Computed values

| compound | space group | method | N(E_F) [per eV per atom] |
|---|---|---|---|
| NiGe | #12 | r²SCAN | 0.35 |